Computed values

- Ca3Ag3Au [R-3]: r2SCAN absorption of a small sphere in water (400 to 700 nm) 38 μm²/μm³, absorption of a small sphere in water (700 to 1350 nm) 4.2 μm²/μm³